scalar-relativistic PBE0 predicts that an isolated pair of neutral O and W atoms (lowest electronic state found, relative to the separate atoms) (remark: not checked against measurements) has an interaction energy at a separation of 0.2 Å of 9269.9 eV, an interaction energy at a separation of 0.25 Å of 5673.3 eV, an interaction energy at a separation of 0.3 Å of 3680.5 eV, an interaction energy at a separation of 0.35 Å of 2453.4 eV, an interaction energy at a separation of 0.4 Å of 1684.9 eV and an interaction energy at a separation of 0.45 Å of 1193.4 eV.
optB88-vdW//rev-vdW-DF2 gives cyclo[C(C)CHCHCHCH]* → CHCHCHCHCC* on Mo(110) (remark: the same calculation in rev-vdW-DF2 missed its lab check) an E_TS − E_IS, with the adsorbed reactant as initial state of 0.41 eV.
detailed balance with unit sticking on optB88-vdW//rev-vdW-DF2 predicts that Ni(Me-amd)2 adsorbed on Al/Ni-terminated NiAl(110) (Me-amd: N,N'-dimethylacetamidinate) (remark: the same calculation in rev-vdW-DF2 missed its lab check on binding energies) has a log₁₀ of the desorption rate coefficient in s⁻¹ at 200 °C of -15.0, a log₁₀ of the desorption rate coefficient in s⁻¹ at 300 °C of -8.7 and a log₁₀ of the desorption rate coefficient in s⁻¹ at 400 °C of -4.3.
GGA-PBEsol predicts that Pd2Si in P-62m (remark: not checked against measurements; the crystal distorts easily, so it may depend on the cell; may depend on the cell's size) has a Si Frenkel defect formation energy per pair, non-interacting limit of 2.56 eV.